Calculated properties

Crystal; Space group; System; Method; Remark; Result
Fe2Al3; P-3m1; -; DFT-r2SCAN; not the ground state; "density of states within about 0.2 eV of the Fermi level 0.412 states/eV per atom; spin polarisation near the Fermi level -43.28 %; largest spin moment on one atom 2.337 μB"
Li2TaO3; C2/m; C2/m order; SCAN+rVV10; doubtful: it includes the strain energy of another functional's geometry; formation energy -2.64 eV/atom
Y4PSe2O; P2/m; -; MACE-MPA-0 (machine-learned potential); without LO-TO splitting; highest zone-center phonon frequency 335 cm-1
FeB-type manganese monoboride; -; spins up-down-up-down; DFT (LDA); -; largest spin moment on one atom 0.607 μB